DFT results

When CuAlTe2 (I-42d) is measured, the band gap is 2.06 eV (chalcopyrite, 300 K). When CuAlTe$_2$ [I-42d] is calculated with rVV10, the calculated bandgap is 0.8 eV.

In the lab, FeBr2 (P-3m1) shows a = 3.75 Å (CdI2 type). We ran vdW-DF3-opt2 on FeBr2 [P-3m1] and found that its unit cell dimension a is 3.664 Å and its c-axis length is 6.139 Å.